Simulation summary

SevenNet-l3i5 (machine-learned potential) run on FeMg₅Y₃ (P-62m, no. 189) (remark: not the ground state; doubtful: it relaxed to a cell whose proportions differ from the given one's by over 8%) finished: energy of formation = 0.03 eV/atom
LAK run on Cd₆LaSc (P4/mmm, no. 123) finished: density of states within about 0.2 eV of the Fermi level = 0.367 states/eV per atom
PET-MAD-S 1.6 (machine-learned potential) run on Ti₇W₅ (Cmmm, no. 65), +3% equibiaxial strain in (001), other strain components zero finished: energy relative to the unstrained cell = 28.73 meV/atom, mean in-plane stress, positive in tension = 9.071 GPa
HSE06+BSE run on γ-selenium dioxide, +5.4% shear, axes [001] and [100] finished: binding energy of the lowest direct exciton = 1.001 eV, energy of the lowest bright exciton = 4.266 eV, refractive index at 589 nm with excitons = 2.208; vs experimental value: unstrained SeO2 (P42/mbc): refractive index = 1.76 (at 589 nm)
MS-B86bl run on Sc3InO6 (R3) finished: median energy of the optical transitions = 8.149 eV
DFT-r2SCAN run on Cd₂HgSTe₄Zn₂ (P1, no. 1) finished: energy of formation = -0.52 eV/atom
HSE06+D3(BJ) run on C₂₄H₁₂Cl₄N₄O₂S₈ (P-1, no. 2), pressure: 0.5 GPa finished: density of states within about 0.4 eV of the Fermi level = 0.061 states/eV per atom
DFT-r2SCAN run on GeNb₂Sn₃ (Fdd2, no. 43), -1.2% uniaxial deformation along [001] finished: longest distance from Ge to its first shell of neighbours = 2.871 Å, mean transverse strain = 0.386 %
DFT-r2SCAN run on CuIr₃La₄ (Pmm2, no. 25) finished: volume = 24.2 Å³/atom
r²SCAN+D3(BJ) run on CH₆F₆N₃Sb (R-3m, no. 166) finished: mean electron mass = 0.95 m_e
DFT-r2SCAN run on YNiAl3 (Pnma), -0.75% uniaxial strain along [010] finished: longest distance from Y to its first shell of neighbours = 3.341 Å, mean transverse strain = 0.192 %
DFT (LDA) run on NaBaCdBi (P4/nmm) finished: density of states within about 0.2 eV of the Fermi level = 0.338 states/eV per atom